Within r2SCAN+rVV10, PdH2Br6 (C2/c) is found to have a formation energy per atom of -0.1 eV/atom.

RbGeIBr2 (P2_1/m) was studied in r2SCAN+rVV10, where its formation energy per atom equals -1.1 eV/atom.

Within r2SCAN, Ba2Au4Sn3Bi (P-4m2) is found to have a formation energy per atom of -0.6 eV/atom.

commensurate CDW 1T-TaSe2 (P-1) was studied in r2SCAN+rVV10, where its formation energy per atom equals -0.9 eV/atom.

Within r2SCAN+rVV10, Cu2Br3 (Imm2) is found to have a formation energy per atom of -0.4 eV/atom.

Within r2SCAN, K2CaP2O6 (C2/m) is found to have a formation energy per atom of -2.7 eV/atom.

Within r2SCAN, Ta2Nb2Mo3 (R-3m) is found to have a formation energy per atom of -0.1 eV/atom.

Within r2SCAN+U, LiBaPuBr6 (P-31c) is found to have a formation energy per atom of -2.1 eV/atom.

Within r2SCAN, Ce(CN2)F (Cmcm) is found to have a formation energy per atom of -1.8 eV/atom.

NaGeNbO5 (P21/c) was studied in r2SCAN, where its formation energy per atom equals -2.4 eV/atom.

Within r2SCAN, RuRhPt (Pmmn) is found to have a formation energy per atom of 0.0 eV/atom.

CuAgGa (P4/nmm) was studied in r2SCAN, where its formation energy per atom equals 0.0 eV/atom.

C5H3BrO2 (P21/c) was studied in r2SCAN+rVV10, where its formation energy per atom equals -0.2 eV/atom.

Within r2SCAN, VMo2 (Cmcm) is found to have a formation energy per atom of -0.1 eV/atom.

Ga (C2/m) was studied in r2SCAN, where its formation energy per atom equals 0.1 eV/atom.

Within r2SCAN+rVV10, AuBrF (Imma) is found to have a formation energy per atom of -0.5 eV/atom.